First-principles data

Formula  System  Theory  Remark  Activation barrier from the separately adsorbed reactants [eV]
the reaction Pt(MeCp)(CH3)3* + H* → Pt(CH3)3* + MeCpH* on Pt(111)  MeCpH: 1-methylcyclopentadiene  rev-vdW-DF2  this method missed its lab check; only an estimate, as no saddle converged  0.76